Calculated properties

Rb2PoAt6 in I4/m by r2SCAN+rVV10 -> avg. Bader charge (Rb) 0.84 e, avg. Bader charge (Po) 0.86 e, avg. Bader charge (At) -0.42 e
Hf2ZrNiPd3As4 in Pm by r2SCAN meta-GGA -> avg. Bader charge (Hf) 1.69 e, avg. Bader charge (Zr) 1.72 e, avg. Bader charge (Ni) -0.17 e, avg. Bader charge (Pd) -0.45 e, avg. Bader charge (As) -0.89 e
AlF3 in P4/mbm by r2SCAN meta-GGA -> avg. Bader charge (Al) 2.66 e, avg. Bader charge (F) -0.89 e
SrWO4 in Cmc21 by r2SCAN meta-GGA -> avg. Bader charge (Sr) 1.68 e, avg. Bader charge (W) 3.14 e, avg. Bader charge (O) -1.20 e
Ba3TeO6 in R-3 by r2SCAN meta-GGA -> avg. Bader charge (Ba) 1.58 e, avg. Bader charge (Te) 3.36 e, avg. Bader charge (O) -1.35 e
Ca3Au3Si in C2/m by r2SCAN meta-GGA -> avg. Bader charge (Ca) 1.41 e, avg. Bader charge (Au) -1.40 e, avg. Bader charge (Si) -0.03 e
C10H8FNO4 in P-1 by r2SCAN+rVV10 -> avg. Bader charge (C) 0.29 e, avg. Bader charge (H) 0.10 e, avg. Bader charge (O) -0.82 e, avg. Bader charge (N) 0.32 e, avg. Bader charge (F) -0.69 e
BaZnIn2Al in I-4m2 by r2SCAN meta-GGA -> avg. Bader charge (Ba) 1.22 e, avg. Bader charge (Zn) -0.21 e, avg. Bader charge (In) -0.73 e, avg. Bader charge (Al) 0.46 e